| Crystal | Space group | Case | Theory | Remark | Result |
|---|---|---|---|---|---|
| rhombohedral Cs2Rb2HgBi2 | #166 | (11-20) facet, film thickness 15.9 Å | r²SCAN | - | surface energy per unit area 0.2 J/m² |
| trigonal AgCu2 | #164 | (11-20) facet, film thickness 5.4 Å | GGA-PBEsol | doubtful: the k-mesh, or the interpolation on it, may be too coarse | electronic density of states near the Fermi level (within about 0.2 eV) 0.349 states/eV per atom |
| Hf3S2SeTe3 | - | 2D sheet | GGA-PBEsol | doubtful | work function 4.7 eV |
| Hf3Zn2 | P4/mmm | - | r²SCAN | - | formation energy from the elements -0.2 eV/atom |
| SnZnCrSe4 | Imma | In substituting for Sn, 1 in 4 | HSE | doubtful: the cells may be in different spin or electronic states, so their differences needn't come from the stated change | electronic density of states near the Fermi level (within about 0.4 eV) 0.220 states/eV per atom; spin polarization ratio near the Fermi energy 37.99 %; total magnetization of the cell 11.52 Bohr magnetons; max. atomic spin moment ms 3.247 Bohr magnetons |
| monoclinic TiHf2TaSe8 | #12 | Te at the Se position (next to 1 Hf and 2 Ta), sublattice concentration 1/24 | LDA | - | electronic density of states near the Fermi level (within about 0.4 eV) 0.388 states/eV per atom |
| tetragonal hafnium germanate (HfGeO4) | #125 | - | GGA-PBEsol | - | average ε∞ 4.841; onset of the high-absorption region (α ≥ 10/μm) 4.106 eV; reflectance at 589 nm 15.19 %; refractive index at 589 nm 2.277; 589 nm extinction coefficient 0.000; zero-frequency electronic refractive index (directional average) 2.200 |
| rhombohedral RbAgF2 | #166 | neutral Rb-on-Ag antisite defect, calculated in a cell of 28 atoms | r²SCAN | - | calculated max. energy gap near EF 3.213 eV; calculated HOMO-LUMO energy gap ΔEHL 3.213 eV |
| cubic MgYPt2 | #225 | - | BEEF-vdW | - | electronic density of states near the Fermi level (within about 0.4 eV) 0.445 states/eV per atom |
| orthorhombic WPt2Ge3 | #26 | (010) facet, film thickness 9.3 Å | HSE12s | - | calculated band-gap energy 0.0 eV |
| monoclinic La4GeBiTe2 | #10 | - | HSE | - | electronic density of states near the Fermi level (within about 0.4 eV) 0.279 states/eV per atom |
| rhombohedral Sr2YAsO6 | #148 | neutral O vacancy defect, 30 atoms per supercell, pure elements as reference | SevenNet-0 (machine-learned potential) | - | E_f 4.2 eV |
| Ba4PBr5 | Immm | - | r²SCAN | - | formation energy from the elements -2.3 eV/atom |
| cubic CoPtSi | #216 | - | GGA-PBEsol | - | unit cell dimension a 5.451 Å; crystallographic density Dx 11.57 g/cm^3; mean NN distance 2.360 Å; minimum distance between any two atoms 2.360 Å |
| hexagonal MnIr3 | #194 | - | r2SCAN+rVV10 | not the ground state | net spin moment 0.6 μB per atom |
| tetragonal Pd7InGe2 | #139 | (100) facet, film thickness 4.0 Å | rev-vdW-DF2 | doubtful: it includes the strain energy of another functional's geometry | surface energy per unit area 1.5 J/m² |